Ag₅Ba(101̄1) surface [P6/mmm], outermost layer Ag, subsurface Ag and BaAg₂ and, on the other side, outermost layer Ag, subsurface BaAg₂ by DFT (r2SCAN) → surface energy γ̄ (mean of top and bottom surfaces) 0.78 J/m^2, average of the principal surface stresses (mean of both faces, tension positive) 0.7 N/m
AlFeRu₂(1 1 1) surface [Fm3̄m], outermost layer half a layer of Ru, subsurface Al and, on the other side, outermost layer half a layer of Ru, subsurface Fe by DFT (r2SCAN) → surface energy γ̄ (mean of top and bottom surfaces) 3.00 J/m^2, average of the principal surface stresses (mean of both faces, tension positive) 1.8 N/m
AlY₃O₆(101̄1) surface [R3̄], outermost layer half a layer of Y, subsurface O by DFT (r2SCAN) → surface energy γ̄ (mean of top and bottom surfaces) 1.38 J/m^2, E − E_VBM of occupied surface states 0.71 eV, energy of the lowest unoccupied surface state below the CBM 1.33 eV, average of the principal surface stresses (mean of both faces, tension positive) 1.5 N/m
Al₇Au₃Nd(0001) surface [R3̄c], outermost layer Au₃Al, subsurface 3 Al and, on the other side, outermost layer 3 Al, subsurface Nd by DFT (r2SCAN) → surface energy γ̄ (mean of top and bottom surfaces) 1.60 J/m^2, average of the principal surface stresses (mean of both faces, tension positive) 0.4 N/m
Heusler AlNi₂Sc(1 1 1) surface, outermost layer Sc, subsurface Ni and, on the other side, outermost layer Ni, subsurface Al by DFT (r2SCAN) → surface energy γ̄ (mean of top and bottom surfaces) 1.86 J/m^2, average of the principal surface stresses (mean of both faces, tension positive) 3.2 N/m
Al₈Cu₄Tb(1 0 1) surface [I4/mmm], outermost layer half a layer of Al, subsurface Al and Cu₂Al₂ and, on the other side, outermost layer half a layer of Al, subsurface TbCu₂Al₂ by DFT (r2SCAN) → surface energy γ̄ (mean of top and bottom surfaces) 1.29 J/m^2, average of the principal surface stresses (mean of both faces, tension positive) 1.8 N/m
Sb₈Te₃(011̄2) surface [R3̄m], outermost layer Sb, subsurface Sb and Te by r2SCAN+rVV10 → surface energy γ̄ (mean of top and bottom surfaces) 0.51 J/m^2, average of the principal surface stresses (mean of both faces, tension positive) 1.0 N/m
antiperovskite SnSr₃O(1 1 1) surface [Pm3̄m], outermost layer O, subsurface Sr₃Sn and, on the other side, outermost layer Sr₃Sn, subsurface O by r2SCAN+rVV10 → surface energy γ̄ (mean of top and bottom surfaces) 1.19 J/m^2, average of the principal surface stresses (mean of both faces, tension positive) -0.3 N/m
In₂Ti₆N(0 0 1) surface [I4/mmm], outermost layer Ti₄N, subsurface Ti and, on the other side, outermost layer Ti, subsurface 2 In by DFT (r2SCAN) → surface energy γ̄ (mean of top and bottom surfaces) 1.82 J/m^2, average of the principal surface stresses (mean of both faces, tension positive) 2.7 N/m
Sn₃GaBa₂(1 0 0) surface [Cm], outermost layer half a layer of Ba, subsurface Ba and Ga and, on the other side, outermost layer half a layer of Ba, subsurface Sn by DFT (r2SCAN) → surface energy γ̄ (mean of top and bottom surfaces) 0.72 J/m^2, average of the principal surface stresses (mean of both faces, tension positive) 0.2 N/m
In₃Ni₂Y₃(112̄1) surface [P6̄2m], outermost layer half a layer of In, subsurface Y and, on the other side, outermost layer half a layer of In, subsurface 2 Ni by DFT (r2SCAN) → surface energy γ̄ (mean of top and bottom surfaces) 1.14 J/m^2, average of the principal surface stresses (mean of both faces, tension positive) 0.6 N/m
InAg₂SrGe(0 0 1) surface [Imm2], outermost layer Sr, subsurface Ge and, on the other side, outermost layer Ag, subsurface In by DFT (r2SCAN) → surface energy γ̄ (mean of top and bottom surfaces) 0.80 J/m^2, average of the principal surface stresses (mean of both faces, tension positive) 0.4 N/m
Y₁₁Gd₅O₂₄(0 0 1) surface [P1], outermost layer GdO₃, subsurface Gd₂YO₃ and, on the other side, outermost layer YO₂, subsurface Y₂O₂ by DFT (r2SCAN) → surface energy γ̄ (mean of top and bottom surfaces) 1.29 J/m^2, E − E_VBM of occupied surface states 0.35 eV, energy of the lowest unoccupied surface state below the CBM 0.77 eV, average of the principal surface stresses (mean of both faces, tension positive) 0.3 N/m
AuThSi(0001) surface [P6̄m2], outermost layer Th, subsurface AuSi and, on the other side, outermost layer AuSi, subsurface Th by DFT (r2SCAN) → surface energy γ̄ (mean of top and bottom surfaces) 1.78 J/m^2, average of the principal surface stresses (mean of both faces, tension positive) 1.3 N/m
GaRhZr(112̄0) surface [P6̄2m], outermost layer half a layer of Ga, subsurface 2 Ga and, on the other side, outermost layer half a layer of Ga, subsurface 2 Zr by DFT (r2SCAN) → surface energy γ̄ (mean of top and bottom surfaces) 1.92 J/m^2, average of the principal surface stresses (mean of both faces, tension positive) 1.2 N/m
Co₄LaB(101̄0) surface [P6/mmm], outermost layer La₂Co₂, subsurface CoB and, on the other side, outermost layer CoB, subsurface 4 Co by DFT (r2SCAN) → surface energy γ̄ (mean of top and bottom surfaces) 1.79 J/m^2, average of the principal surface stresses (mean of both faces, tension positive) 1.8 N/m
BaAl4O7 [Pmn21], (100) surface, ending in Al over 2 O and, on the other side, ending in BaO over Al by DFT (r2SCAN) → surface energy γ̄ (mean of top and bottom surfaces) 1.38 J/m^2, E − E_VBM of occupied surface states 0.95 eV, energy of the lowest unoccupied surface state below the CBM 0.32 eV, average of the principal surface stresses (mean of both faces, tension positive) -0.6 N/m
L12 IrMn₃(1 1 0) surface, outermost layer 2 Mn, subsurface MnIr and, on the other side, outermost layer MnIr, subsurface 2 Mn by DFT (r2SCAN) → surface energy γ̄ (mean of top and bottom surfaces) 2.18 J/m^2, average of the principal surface stresses (mean of both faces, tension positive) 1.2 N/m
BaPdIn2Sn [I4mm], (001) surface, ending in half a plane of Ba over Sn and, on the other side, ending in half a plane of Ba over Pd by DFT (r2SCAN) → surface energy γ̄ (mean of top and bottom surfaces) 0.87 J/m^2, average of the principal surface stresses (mean of both faces, tension positive) 0.2 N/m
YSc2Zn [Immm], (011) surface, ending in Sc over Zn and, on the other side, ending in Y over Sc by DFT (r2SCAN) → surface energy γ̄ (mean of top and bottom surfaces) 1.39 J/m^2, average of the principal surface stresses (mean of both faces, tension positive) 1.0 N/m
Bi₂SnZn(1 0 1) surface [I4̄2d], outermost layer Bi, subsurface Zn and, on the other side, outermost layer Zn, subsurface Bi by r2SCAN+rVV10 → surface energy γ̄ (mean of top and bottom surfaces) 0.57 J/m^2, average of the principal surface stresses (mean of both faces, tension positive) 1.0 N/m
Sn₃Ca(1 1 0) surface [Pm3̄m], outermost layer 2 Sn, subsurface CaSn and, on the other side, outermost layer CaSn, subsurface 2 Sn by DFT (r2SCAN) → surface energy γ̄ (mean of top and bottom surfaces) 0.51 J/m^2, average of the principal surface stresses (mean of both faces, tension positive) 0.0 N/m
γ′-Fe₄N(1 1 1) surface [Pm3̄m], outermost layer N, subsurface 4 Fe and, on the other side, outermost layer 4 Fe, subsurface N by DFT (r2SCAN) → surface energy γ̄ (mean of top and bottom surfaces) 2.15 J/m^2, average of the principal surface stresses (mean of both faces, tension positive) 1.9 N/m
Ca₂Si₅N₈(1 1 0) surface [Cc], outermost layer SiN (out of SiN₂), subsurface N and, on the other side, outermost layer N (out of SiN₂), subsurface Si by DFT (r2SCAN) → surface energy γ̄ (mean of top and bottom surfaces) 1.83 J/m^2, E − E_VBM of occupied surface states 0.29 eV, energy of the lowest unoccupied surface state below the CBM 0.88 eV, average of the principal surface stresses (mean of both faces, tension positive) 0.1 N/m
monoclinic NiLuO₃(0 0 1) surface, outermost layer LuO, subsurface O and, on the other side, outermost layer O, subsurface Ni by DFT (r2SCAN) → surface energy γ̄ (mean of top and bottom surfaces) 1.93 J/m^2, average of the principal surface stresses (mean of both faces, tension positive) 1.3 N/m
V₇Ge(1 1 0) surface [Pm3̄], outermost layer VGe, subsurface 2 V and, on the other side, outermost layer 2 V, subsurface 2 V and 2 V by DFT (r2SCAN) → surface energy γ̄ (mean of top and bottom surfaces) 2.81 J/m^2, average of the principal surface stresses (mean of both faces, tension positive) 2.4 N/m
CoY₂B₁₀(1 0 0) surface [Pbam], outermost layer B, subsurface Co and, on the other side, outermost layer B, subsurface B and YB₂ by DFT (r2SCAN) → surface energy γ̄ (mean of top and bottom surfaces) 2.74 J/m^2, average of the principal surface stresses (mean of both faces, tension positive) 1.2 N/m
Al₃Pd₂RhZr₃(112̄1) surface [P6̄2m], outermost layer 2 Pd, subsurface 2 Zr and, on the other side, outermost layer RhAl, subsurface Zr by DFT (r2SCAN) → surface energy γ̄ (mean of top and bottom surfaces) 1.74 J/m^2, average of the principal surface stresses (mean of both faces, tension positive) 1.8 N/m
L12 TaCo3 [Pm-3m], (100) surface, ending in TaCo over 2 Co and, on the other side, ending in 2 Co over TaCo by DFT (r2SCAN) → surface energy γ̄ (mean of top and bottom surfaces) 2.73 J/m^2, average of the principal surface stresses (mean of both faces, tension positive) 2.1 N/m
RuSbTe(0 0 1) surface [P2₁], outermost layer Sb, subsurface Te and, on the other side, outermost layer Te, subsurface Sb by DFT (r2SCAN) → surface energy γ̄ (mean of top and bottom surfaces) 0.98 J/m^2, average of the principal surface stresses (mean of both faces, tension positive) -0.4 N/m
ZnAu₂CuMg₂Sc₂(1 0 1) surface [P4̄m2], outermost layer half a layer of CuZn, subsurface 2 Sc and, on the other side, outermost layer half a layer of CuZn, subsurface 2 Mg by DFT (r2SCAN) → surface energy γ̄ (mean of top and bottom surfaces) 1.31 J/m^2, average of the principal surface stresses (mean of both faces, tension positive) 1.2 N/m
RhNb(1 0 1̄) surface [P2/m], outermost layer half a layer of Rh, subsurface Nb by DFT (r2SCAN) → surface energy γ̄ (mean of top and bottom surfaces) 2.49 J/m^2, average of the principal surface stresses (mean of both faces, tension positive) 1.9 N/m